Formula; Symmetry; System; Functional; Remark; Result
Ba2LaNbO6; #12; -; r²SCAN; -; calculated VBM–CBM gap 3.6 eV
VZrRuN3; #174; -; r²SCAN; -; electronic DOS in a window of about ±0.2 eV centered on the Fermi energy 0.556 states/eV per atom
Nb5VN3; #8; -; GGA-PBE; -; average volume per atom 13 Å^3/atom
chalcopyrite MgSiN2; I-42d; +2.25% biaxial strain in the (001) plane, other dimensions held; GGA-PBE; -; "strain energy per atom 12.53 meV atom⁻¹; average in-plane stress (tensile positive) 8.057 GPa"
SnSi9; #160; -; MACE-MPA-0 (machine-learned potential); -; heat of formation 0.1 eV/atom
zirconium nitride fluoride; #216; -; HSE06@PBE; -; calculated lowest direct bandgap 5.474 eV
GaY3N4; P-43m; -; DFT-LDA; -; CBM effective mass 0.27 m_0
1T-cobalt ditelluride; -; -; rev-vdW-DF2; -; "product of resistivity and electron mean free path in the ab plane 11.92 10⁻¹⁶ Ω m²; ρλ along the c-axis 27.07 10⁻¹⁶ Ω m²"
Ba2LaTaO6; #12; +2% biaxial strain in the (001) plane; GGA-PBEsol; -; "distance from O to its farthest first-shell neighbor 2.013 Å; out-of-plane strain ε⊥ for the (001) orientation -2.006 %"
ReSnSe4; P-6m2; -; DFT-LDA; -; average volume per atom 22 Å^3/atom
ScB5P6; #189; on the lattice of AlB5P6; PBE+D3(BJ); doubtful; electronic DOS in a window of about ±0.4 eV centered on the Fermi energy 0.121 states/eV per atom
CuPt-ordered GaAlAs2; R3m; +3% uniaxial strain along [0001]; GGA-PBE; without LO-TO splitting; top zone-centre optical mode 339 cm^-1